Simulation summary

Calculations on the reaction Ta(Cp)* → Ta(cyclo[CCHCHCHCH])* + H* on Si-terminated TaSi2(10-12) with optB88-vdW//rev-vdW-DF2 (remark: the same calculation in rev-vdW-DF2 missed its lab check) yield a forward activation barrier from the adsorbed reactant of 1.82 eV.
With optB88-vdW//rev-vdW-DF2, we obtain for the reaction Al(acac)(CH3)* → Al(CH3)* + acac* on Mo(110) (acac: acetylacetonate) (remark: the same calculation in rev-vdW-DF2 missed its lab check; DFT didn't follow the whole path) a forward activation barrier from the adsorbed reactant of 0.59 eV.
Calculations on the reaction cyclo[C(CH2CH3)CH2CH2CH2CH]* → cyclo[C(CH2CH3)CH2CH2CHCH]* + H* on Rh(111) with RPBE//rev-vdW-DF2 (remark: the reactant is unbound in this method, so this means little) yield a forward activation barrier from the adsorbed reactant of 0.47 eV.
Calculations on the surface reaction CHOH_ads → HCO_ads + H_ads on single-crystal Ir(111) with optB88-vdW//rev-vdW-DF2 (remark: the same calculation in rev-vdW-DF2 missed its lab check) yield a forward activation barrier from the adsorbed reactant of 0.40 eV.
Calculations on the surface reaction RuO₂_ads → RuO_ads + O_ads on single-crystal Ru(0001) with rev-vdW-DF2 (remark: this method missed its lab check) yield a forward activation barrier from the adsorbed reactant of 0.20 eV and a transition-state level on the energy profile, with the gas-phase reactant as zero of -4.83 eV.
Calculations on the reaction CH3CHNCH3* → CH3CNCH3* + H* on Si-terminated MnP-type RhSi(011) (axes b < a < c) with r2SCAN+rVV10//rev-vdW-DF2 (remark: the same calculation in rev-vdW-DF2 missed its lab check) yield a forward activation barrier from the adsorbed reactant of 0.73 eV and a transition-state level on the energy profile, with the gas-phase reactant as zero of -1.05 eV.
With rev-vdW-DF2, we obtain for the reaction Co(acac)* → Co* + acac* on Co(0001) (acac: acetylacetonate) (remark: this method missed its lab check; the saddle has no imaginary mode on a rigid slab) a forward activation barrier from the adsorbed reactant of 0.54 eV.
Calculations on the reaction CHCHC* → C2H2* + C* on Ni/Si-terminated NiSi(010) (axes b < a < c) with rev-vdW-DF2 (remark: this method missed its lab check; the barrier may be too low, as DFT didn't follow the whole path) yield a forward activation barrier from the adsorbed reactant of 1.31 eV.
Calculations on the reaction Rh(acac)(CO)* → Rh(CO)* + acac* on Al/Rh-terminated RhAl(110) (acac: acetylacetonate) with rev-vdW-DF2 (remark: this method missed its lab check) yield a forward activation barrier from the adsorbed reactant of 0.74 eV.
Calculations on the formation of SiH₃* and an adsorbed iodine atom from SiH₃I* on silicon-terminated C49-type TiSi₂(021) (Miller indices for a < c < b) with RPBE//rev-vdW-DF2 (remark: it probably has a faster way to split; the saddle is mainly another motion than the bond's breaking; further bonds break past the saddle; the reactant is unbound in this method, so this means little) yield a forward activation barrier from the adsorbed reactant of 0.03 eV.
With RPBE//rev-vdW-DF2, we obtain for the reaction Ni(tmeda)Cl2* → Ni(CH3N(CH3)CH2CHN(CH3)CH3)Cl2* + H* on Al/Ni-terminated NiAl(110) (tmeda: tetramethylethylenediamine) (remark: may be bound too weakly, as this method favours another spin) a forward activation barrier from the adsorbed reactant of 2.63 eV and a transition-state level on the energy profile, with the gas-phase reactant as zero of 2.55 eV.
With optB88-vdW//rev-vdW-DF2, we obtain for the elementary step CH₃C* + * → CH₂C* + H* on Mo₃Si(110) with Si termination (remark: the same calculation in rev-vdW-DF2 missed its lab check) a forward activation barrier from the adsorbed reactant of 0.61 eV.
With r2SCAN+rVV10//rev-vdW-DF2, we obtain for the dissociation step *Co(CO)(NO) → *Co(NO) + *CO on the (110) facet of CoSi₂ terminated by both Co and Si (remark: the same calculation in rev-vdW-DF2 missed its lab check; the surface itself rearranges; the saddle is mainly another motion than the bond's breaking) a forward activation barrier from the adsorbed reactant of 0.12 eV.
With RPBE//rev-vdW-DF2, we obtain for *Al(CH₃)₂Cl₂ → *Al(CH₃)₂Cl + *Cl on the Al/Sc-terminated Al₃Sc(111) facet a forward activation barrier from the adsorbed reactant of 0.18 eV.
With r2SCAN+rVV10//rev-vdW-DF2, we obtain for loss of one Br atom from adsorbed SiBr₂Cl₂ to the surface, forming SiBrCl₂* and Br*, on Si-terminated WSi₂(112) in the tetragonal phase (remark: the same calculation in rev-vdW-DF2 missed its lab check) a forward activation barrier from the adsorbed reactant of 0.46 eV and a transition-state level on the energy profile, with the gas-phase reactant as zero of -0.03 eV.